DFT results

crystal  space group  case  method  result
LiCrAsCl  P3m1, #156  -  TPSS  largest local magnetic moment (spin contribution) 3.052 μB
Cs2NaFeF6  Fm-3m, #225  (001) biaxial strain, ε_∥ = -4.5%, ε_⊥ = 0  PBEsol  largest local magnetic moment (spin contribution) 4.109 μB; average in-plane stress (tensile positive) -6.029 GPa